{"formula": "CH2CHC* on Rh(100)", "xc": "optB88-vdW//rev-vdW-DF2", "remark": "the same calculation in rev-vdW-DF2 missed its lab check", "E_f (vs. CH4(g), H2(g)) [eV]": 2.39}
{"formula": "bare Mo(110)", "case": "ordered monolayer of C6H6O (R-OH → RO* + ½ H2, R = phenyl), 4.77 molecules per nm², 2 per cell", "xc": "r²SCAN+rVV10 on rev-vdW-DF2 geometries", "remark": "not checked against measurements", "grafting energy per molecule from the vapour onto the ungrafted surface (favourable when negative) [eV]": -2.10, "work function of the surface without the monolayer [eV]": 4.76}
{"formula": "Si3H8(ads) → SiH3SiH2SiH2(ads) + H(ads) on Ni-terminated δ-Ni2Si(100) (axes b < a < c), Si-precovered at 13.4 nm⁻²", "case": "1.05 nm² surface supercell", "xc": "RPBE//rev-vdW-DF2", "remark": "not checked against measurements; the surface itself rearranges", "energy of reaction with all species adsorbed separately [eV]": -1.39}
{"formula": "3R-molybdenum disulphide", "case": "C in an interstitial position (C_i)", "xc": "r²SCAN+rVV10 with HSE06 band edges", "remark": "a lower state may be missing", "0–0 transition energy for electron capture starting from charge state 0 [eV]": 0.84, "E_rel (e⁻ capture at q = 0) [eV]": 0.07, "photoluminescence linewidth at room temperature for recombination of a conduction-band electron with the defect in charge state 0 [eV]": 0.14}
{"formula": "F/Si(100) at a coverage of 13.5 atoms/nm² (starting from the clean p(2×2) buckled-dimer surface)", "case": "one impact of a neutral 15 eV Ar atom, incident along the normal, aimed at a point 0.1 Å from the highest atom, which is F, on a line that passes 0.10 Å from F 1.0 Å above the top and 1.01 Å from Si 0.2 Å below the top, slab at 0 K", "xc": "r²SCAN molecular dynamics", "remark": "the total energy wasn't well conserved; one trajectory, not a mean", "final kinetic energy of the remaining atoms after 534 fs [eV]": 2.19, "increase in potential energy at the end of the 534 fs run [eV]": 5.91, "energy dissipated by the damping representing the surrounding solid by the end of the 534 fs run [eV]": 6.66}
{"formula": "HfZrO4 (HZO)", "sg": "Pc, monoclinic", "case": "Mg–W defect pair (Mg_Hf–W_Hf), polar orthorhombic phase, Hf and Zr in alternate (001) planes, charge +1, spin 1/2, about C1 symmetry, nucleus: O with 2 Hf at 2.02 to 2.20 Å and 1 Zr at 2.16 Å, 2.64 Å from the atom with the most spin", "xc": "HSE06", "spin-up minus spin-down p occupation in the atom's PAW sphere [electrons]": 0.048}
{"formula": "GaAl3P4", "sg": "P-43m", "case": "Gd on Ga's site, an ordered alloy, in the growth that favours it most, with chemical potentials relative to the elements of -2.64 eV for Gd and 0 eV for Ga", "xc": "r²SCAN with HSE06 band edges", "remark": "not converged with the cell's size; the guest's 4f shell is frozen; not checked against measurements", "E_f(q = 0, EF = E_VBM) [eV]": 2.31, "E_form (EF at midgap) [eV]": 2.31}
{"formula": "a-InGaZnO (In:Ga:Zn = 3:1:2)", "case": "O atom (bonded to 2 In and 2 Zn; 3.90 Å from the defect) at interstitial H (charge +1; as a hydroxyl; nearest metals Ga at 2.3 Å, In at 2.7 Å, In at 2.7 Å, In at 2.9 Å and In at 2.9 Å)", "xc": "LAK on r²SCAN geometries", "remark": "such values missed their lab check; a learned potential made the glass; includes a lasting rearrangement of the glass", "¹⁷O quadrupolar coupling constant C_Q [MHz]": 1.95}
{"formula": "hydroxylated monoclinic-HfO2(-111) carrying 2.3 terminal and 2.3 bridging OH/nm², after 3.1/nm² substitutions of Cl for OH", "case": "one impact of a neutral 25 eV Ar atom, incidence along the surface normal, impact parameter 0.33 Å with respect to Hf at 1.4 Å depth and 1.66 Å with respect to O at 0.9 Å depth, surface temperature 0 K, depth counted downward from the top host atom", "xc": "r²SCAN molecular dynamics", "remark": "one trajectory, not a mean", "increase in potential energy at t = 38 fs [eV]": 5.10, "increase in potential energy at t = 47 fs [eV]": 4.26, "increase in potential energy at t = 56 fs [eV]": 6.42, "increase in potential energy at t = 65 fs [eV]": 8.15, "increase in potential energy at t = 83 fs [eV]": 8.12, "increase in potential energy at t = 92 fs [eV]": 8.87}
{"formula": "interstitial hydrogen near the interfaces of Si3N4 with the two polar faces of Al0.25Ga0.75N", "case": "Si3N4 side of interface 2 between N-polar Al0.25Ga0.75N(000-1) and amorphous Si3N4, depth 0.1 Å, coordinated by 1 N in the +1 charge state and 1 Si in the -1 state", "xc": "r2SCAN", "remark": "one site in one model; a metastable level in HSE06; includes a wider rearrangement of the stack; the H stays a proton, with its electrons on the stack's own atoms; its depth differs with its charge; the same calculation in HSE06 missed its lab check", "0/-1 trap level above the Al0.25Ga0.75N valence band edge [eV]": 1.71}
{"formula": "antipolar orthorhombic (Pbca) Hf0.5Zr0.5O2 with Ba on 6.25% of the cation sites and compensating vacancies on 3.12% of the O sites", "case": "clamped to the polar phase's (001) plane at -2% biaxial strain, in its own lowest orientation, one quasi-random Hf15Zr15Ba2O62 cell", "xc": "LDA", "remark": "not checked against measurements", "shortest edge length of the pseudo-cubic unit cell [Å]": 4.892, "length of the middle pseudocubic axis [Å]": 5.136, "pseudocubic long-axis length [Å]": 5.245}
{"formula": "the gas-phase protolysis W(CH3)6 + HI → W(CH3)5I + CH4", "xc": "ωB97X-D3(BJ)", "ΔS‡ (298 K, 1 bar, singlet path, vs. separated reactants) [J/(mol K)]": -170.4, "zero-point vibrational energy contribution to the enthalpy of activation from separated reactants along the singlet path [kJ mol⁻¹]": 10.8}
{"formula": "amorphous ternary oxide containing indium and gallium in a mole ratio of 2 to 1", "case": "O atom (neighbours Ga at 1.90 Å (which has 5 O), Ga at 2.01 Å (5 O), In at 2.10 Å (6 O), In at 2.33 Å (6 O)), pristine structure from quench run 8, 1 eV line broadening, absolute energy scale set by the measured peak of ZnO", "xc": "LAK with a full core hole on r²SCAN geometries", "remark": "not checked against measurements; a learned potential made the glass", "O K-edge absorption intensity at the top of peak 1 of 2 (as a cross section) [Mb]": 1.28, "O K-edge XANES peak height (absolute cross section, 2nd of 2 peaks) [Mb]": 0.77}
{"formula": "a-InGaZnO (In:Ga:Zn = 1:3:2)", "case": "Ga atom (bonded to 4 O; 3.85 Å from the defect) at an O vacancy (charge 0; the missing O was bonded to 2 In and 2 Zn; nearest metals Zn at 1.4 Å, In at 1.8 Å, Zn at 2.3 Å, In at 3.1 Å and Zn at 3.2 Å)", "xc": "LAK on r²SCAN geometries", "remark": "such values missed their lab check; a learned potential made the glass", "⁷¹Ga NMR quadrupolar coupling parameter C_Q [MHz]": 10.5}
{"formula": "N2TaTi", "sg": "I4_1/amd, tetragonal", "case": "O at a vacancy trap on the Ti sublattice, O next to 1 Ti, 2 Ta and 3 N", "xc": "r2SCAN", "remark": "the real crystal is probably full of vacancies, unlike this ideal one", "O Bader charge [e]": -1.05, "oxygen atomic volume V from Bader partitioning [Å^3]": 8.9}
{"formula": "Si-terminated (112) slab of tetragonal WSi2 with Zr substituted at one Si site 0.5 Å below the surface", "case": "zirconium relaxes away from the ideal site", "xc": "rev-vdW-DF2", "remark": "this method missed its lab check on pure metals", "ΔE_sub (Zr from Zr(s), Si to Si(s)) [eV]": -0.25, "E_seg (vs. equivalent site 4.4 Å deep, negative when this site is preferred) [eV]": -1.56}
{"formula": "C", "sg": "Fd-3m", "case": "B on C's site next to O on C's site, in its lowest form at each charge", "xc": "HSE06", "remark": "the spin is unsure", "lowest eigenvalue of the elastic dipole tensor in charge state -1, with the Fermi level at the VBM (positive for lattice expansion) [eV]": 1.5, "intermediate principal double-force moment of the defect (elastic dipole, positive = expansive), charge -1, Fermi level at the top of the valence band [eV]": 23.3, "highest principal component of the elastic dipole tensor, P_max (charge state -1, Fermi level at the valence band maximum, positive for expansion of the host) [eV]": 23.8}
{"formula": "the reaction TaCl5* → TaCl4* + Cl* on Al-terminated Al3Ta(110) precovered with 4.3 I per nm²", "case": "1.4 nm² cell", "xc": "harmonic transition-state theory on optB88-vdW//rev-vdW-DF2", "remark": "the same calculation in rev-vdW-DF2 missed its lab check on clean surfaces' barriers", "base-10 logarithm of the forward reaction rate constant in s⁻¹ at 200 °C": 6.9, "base-10 logarithm of the forward reaction rate constant in s⁻¹ at 300 °C": 7.9, "base-10 logarithm of the forward reaction rate constant in s⁻¹ at 400 °C": 8.6}
{"formula": "α-Ga2O3 (R-3c) doped with Mo on 1.56% of the Ga sites (6.5×10²⁰ cm⁻³)", "case": "neutral dopants on a regular lattice, r2SCAN cell of the dopant-free crystal, SOC off", "xc": "LAK on r²SCAN geometries", "remark": "not checked against measurements", "supercell magnetic moment per dopant atom [Bohr magnetons]": 3, "local magnetization on Mo [Bohr magnetons]": 2.51, "spin magnetic moment on the atoms coordinating Mo [Bohr magnetons]": 0.14}
{"formula": "amorphous In-Ga oxide (In:Ga = 3:1)", "case": "O atom (bonded to 3 In and 1 Ga; 3.23 Å from the defect) at an O vacancy holding one H (charge +1; as H on metal; the missing O was bonded to 4 In; nearest metals In at 2.2 Å, In at 2.3 Å, In at 2.3 Å, In at 2.4 Å and In at 3.6 Å)", "xc": "r2SCAN", "remark": "not checked against measurements; a learned potential made the glass; without the cell's charged background, about 0.2 eV higher per unit of positive charge; with the core hole its sign may differ", "initial-state contribution to the O 1s binding energy shift from the average over O atoms in the defect-free film [eV]": 0.21, "O 1s BE shift (initial state only, same atom, defective minus pristine) [eV]": -0.02}
{"formula": "amorphous ternary oxide containing indium and zinc in a mole ratio of 1 to 3", "case": "hydroxyl's O at interstitial H (charge +1)", "xc": "r²SCAN ΔSCF", "remark": "a learned potential made the glass; some sites include a lasting rearrangement of the glass", "1-sigma scatter of the oxygen 1s core-electron binding energy shift (ΔCEBE) across 31 sites [eV]": 0.42}
{"formula": "V_Ga near the interface of pseudomorphic Al0.5Ga0.5N on GaN(0001)", "case": "1.6 Å into the GaN from interface 2, the N face, (000-1), of GaN against Al0.5Ga0.5N, at a site bonded to 4 N, Fermi level at the VBM of GaN, against α-Ga", "xc": "HISS", "remark": "one site in one model; the defect moves or rebonds away from this site; not converged with the cell's size; a hybrid's energy for a metal is a doubtful reference; not checked against measurements", "ΔHf (q = +3) [eV]": 4.95}
{"formula": "clean Ru(0001) surface", "case": "band of the symmetric C-H stretch of CH3 bonded to three Ru (one mode per cell) at the reacting site after the step GaMe3 → GaMe2* + Me*, 1.0 nm² supercell", "xc": "r²SCAN+rVV10", "remark": "not checked against measurements; the product may have lower forms", "absolute IR intensity A per cell (E-field perpendicular to the surface) [km/mol]": 0.0}
{"formula": "amorphous ternary oxide containing indium and zinc in a mole ratio of 1 to 5", "case": "Zn atom (bonded to 5 O; to 4 O without the defect; 2.57 Å from the defect) at an O vacancy holding two H (charge +2; as one H on metal and a hydroxyl; the missing O was bonded to 2 In and 2 Zn; nearest metals Zn at 1.9 Å, Zn at 1.9 Å, In at 2.6 Å, In at 2.9 Å and Zn at 3.3 Å)", "xc": "HSE06 on r²SCAN geometries", "remark": "such values missed their lab check; a learned potential made the glass", "⁶⁷Zn quadrupolar coupling constant C_Q [MHz]": 17.6}